DD-r2SCAN predicts that Au at the Zr position in m-zirconium(IV) oxide (total magnetic moment 0 μB for q = -1 and 1 μB for q = -2) (remark: the host also self-traps holes; such barriers missed their lab check, and real ones can be far lower) has a classical h⁺ capture barrier (CCD curve crossing, q_initial = -2) of 1.21 eV and a Marcus barrier for hole capture in charge state -2 of 0.91 eV.